zircon-type YVO₄ was studied in DFT-PBEsol, where its B_0 equals 138 GPa. In the lab, YVO4 (I41/amd) shows a bulk modulus of 138 GPa.